DFT (PBEsol) run on Ca₂Pd₂In (space group C2/c, #15) finished: resistivity at 300 K of a square wire 8 nm wide = 38.0 μΩ cm